First-principles data

compound & theory & remark & result \\
\hline
hexagonal YSi2(10-10) contact on orthorhombic CaCl2(010), lattice match 2 & r²SCAN+rVV10 with HSE06 band edges & this method failed a lab check: a barrier's change between two metals on one substrate & barrier height ΦBn 3.02 eV; barrier height ΦBp 4.02 eV \\
orthorhombic ZrSi(001) grown on delafossite PtCoO2(0001) & r²SCAN+rVV10 & - & work per unit area to separate the interface into two free surfaces 5.80 J/m2; minimum distance across the interface d_min 2.36 Å; work function difference (film minus the substrate) -1.59 eV \\
1L-HfS2/1L-phosphorene & HSE06 with r²SCAN's spin-orbit shift & - & calculated band gap Eg of the bottom layer 1.55 eV; calculated band gap Eg of the top layer 2.01 eV \\
face-centered cubic Al(111) grown on tetragonal TiAl(101) & r²SCAN+rVV10 & - & work per unit area to separate the interface into two free surfaces 3.23 J/m2; minimum distance across the interface d_min 2.78 Å; work function difference (film minus the substrate) -0.257 eV \\
cubic RuAl(100) grown on cubic GaN(100) & r²SCAN+rVV10 & - & minimum distance across the interface d_min 1.93 Å; interface dipole Δ -2.83 eV \\
Sr-terminated SrSnO3(010) (orthorhombic perovskite structure)/Re(0001) interface & r²SCAN+rVV10 with HSE06 band edges & - & barrier height ΦBn 0.0365 eV \\
BiClTe on ZrS3 & r²SCAN+rVV10 with HSE06 band edges & - & CBO (top layer − the bottom layer) 0.169 eV \\
tetragonal ZnSiAs2(110)/cubic Si(110) heterointerface & r²SCAN+rVV10 with HSE06 band edges & - & VBO (film − the substrate) -0.0880 eV; CBO (film − the substrate) 0.490 eV \\
antifluorite Na2O(111) grown on TiO2(110) [P42/mnm] & r²SCAN+rVV10 & - & work per unit area to separate the interface into two free surfaces 0.525 J/m2; minimum distance across the interface d_min 2.34 Å; interface dipole Δ -2.07 eV \\
hexagonal Co(0001) contact on tetragonal PrOI(001), lattice match 2 & r²SCAN+rVV10 with HSE06 band edges & this method failed a lab check: a barrier's change between two metals on one substrate; 4f levels left out & barrier height ΦBn 1.30 eV; barrier height ΦBp 3.02 eV \\
AlAs0.375P0.625/In0.4375Al0.5625As0.4375P0.5625 heterojunction, strained to In0.4375Al0.5625As0.4375P0.5625 (001) & HSE06 + SOC & - & CBO (second layer − the first layer) 0.371 eV; VBO (first layer − the second layer) -0.0952 eV; calculated band gap Eg of the first layer 1.74 eV; calculated band gap Eg of the second layer 2.02 eV \\
tetragonal Cu2CdSiTe4(103) grown on rhombohedral AgScO2(0001) & r²SCAN+rVV10 & - & work per unit area to separate the interface into two free surfaces 1.48 J/m2; minimum distance across the interface d_min 1.90 Å; interface dipole Δ 1.51 eV \\
Sc-doped Cu at 400 K & r2SCAN & - & grain-boundary segregation free energy ΔG_seg -0.869 eV; lowest site segregation energy ΔE_seg -0.983 eV; volume change per solute atom 9.34 Å3 \\
Fm-3m LuS(100) on P-4m2 Ga2AsP(001) [zincblende (100)], fit 2 & r²SCAN+rVV10 & this method failed a lab check: work of separation & work per unit area to separate the interface into two free surfaces 1.58 J/m2 \\
Al0.75Ga0.25As0.5P0.5/AlAs0.3125P0.6875 on GaAs0.5P0.5(001) & HSE06 + SOC & - & CBO (second layer − the first layer) -0.206 eV; VBO (first layer − the second layer) 0.240 eV; calculated band gap Eg of the first layer 2.04 eV; calculated band gap Eg of the second layer 2.07 eV \\
cubic CuI(110) grown on rhombohedral Al2O3(0001) & r²SCAN+rVV10 & - & work per unit area to separate the interface into two free surfaces 0.442 J/m2; minimum distance across the interface d_min 1.91 Å; interface dipole Δ 0.253 eV \\